DFT results

ωB97M-V//ωB97X-D3(BJ) predicts that the gas-phase abstraction by CH3 from Nb(N(CH3)2)5, giving Nb(CH3NCH2)(N(CH3)2)4 + CH4 (remark: this method missed its lab check on transition metals' reaction enthalpies) has a heat of reaction ΔH at 298 K of -129.3 kJ/mol, a molar Gibbs energy change on reaction at 100 °C and a pressure of 1 bar of -137.2 kJ/mol, a molar Gibbs energy change on reaction at 200 °C and a pressure of 1 bar of -138.1 kJ/mol, a molar Gibbs energy change on reaction at 300 °C and a pressure of 1 bar of -138.6 kJ/mol and a molar Gibbs energy change on reaction at 400 °C and a pressure of 1 bar of -138.9 kJ/mol.
ωB97M-V//ωB97X-D3(BJ) predicts that the gas-phase ligand exchange RuCl4 + SiH2I2 → RuCl3I + SiH2ClI (remark: not checked against measurements; a ground state's spin is unsure) has a heat of reaction ΔH at 298 K of -49.7 kJ/mol, a molar Gibbs energy change on reaction at 100 °C and a pressure of 1 bar of -54.8 kJ/mol, a molar Gibbs energy change on reaction at 200 °C and a pressure of 1 bar of -56.0 kJ/mol, a molar Gibbs energy change on reaction at 300 °C and a pressure of 1 bar of -57.3 kJ/mol and a molar Gibbs energy change on reaction at 400 °C and a pressure of 1 bar of -58.6 kJ/mol.